- monoclinic tungsten oxide WO$_{3}$ (space group P2$_{1}$/c), point defect Na$_{\mathrm{i}}$: HSE06 (remark: a lower state may be missing; a less sure level; the host's gap is unsure; this method missed its lab check) (1+/0) CTL above the VBM 2.98 eV, (1+/0) CTL below the CBM 0.13 eV
- beta-Si$_{3}$N$_{4}$, point defect Nb$_{\mathrm{Si}}$, spin state with total moment 1 μB for defect charge -2 and 0 μB for defect charge -3: HISS (remark: one charge is never the lowest (negative U); this method missed its lab check) (2-/3-) CTL above the VBM 6.55 eV, (2-/3-) CTL below the CBM 0.07 eV
- vacancy of Se in free-standing monolayer WSSe (Janus 2H): rev-vdW-DF2 (remark: such values missed their lab check) (0/1-) CTL above the VBM 1.60 eV, (0/1-) CTL below the CBM 0.14 eV, absolute (0/-1) transition level (vacuum level = 0) -4.04 eV
- monoclinic HfO$_{2}$, point defect Ag$_{\mathrm{i}}$: r²SCAN with HSE06 band edges (remark: a lower state may be missing; less sure for a partly filled d or f shell; the carriers may be the host's own; the host's gap may be too narrow) (2+/1+) CTL above the VBM 1.61 eV, (2+/1+) CTL below the CBM 4.08 eV, (1+/1-) CTL above the VBM 4.65 eV, (1+/1-) CTL below the CBM 1.04 eV
- Pb2ZrTiO6 (space group R3m), Ce on Pb's site, on the 3a site with 9 O neighbours at a mean 2.77 Å: DD-RSH-CAM (remark: less sure for a partly filled d or f shell; not checked against measurements) (2+/1+) CTL above the VBM 1.35 eV, (2+/1+) CTL below the CBM 3.04 eV, (1+/0) CTL above the VBM 3.22 eV, (1+/0) CTL below the CBM 1.16 eV
- Al7BN8 (space group Cm), As on B's site, an ordered alloy: DD-RSH-CAM (2+/0) CTL above the VBM 3.25 eV, (2+/0) CTL below the CBM 2.66 eV, (0/2-) CTL above the VBM 4.43 eV, (0/2-) CTL below the CBM 1.48 eV
- bixbyite In2O3 (space group Ia-3), vacancy of O, in its lowest form at each charge: DD-r²SCAN (remark: not checked against measurements) (2+/1+) CTL above the VBM 3.02 eV, pressure coefficient of ε(+2/+1) − E$_{V}$ -11 meV/GPa, linear pressure coefficient of E$_{CBM}$ − ε(+2/+1) 47 meV/GPa
- ZnInGaO4 (space group R3m), Ge on Zn's site: r²SCAN with HSE06 band edges + a hydrogenic model with r²SCAN's band mass (remark: the host's gap may be too narrow) (2+/1+) CTL above the VBM 2.92 eV, (2+/1+) CTL below the CBM 0.11 eV, (1+/0) CTL above the VBM 3.00 eV, (1+/0) CTL below the CBM 0.03 eV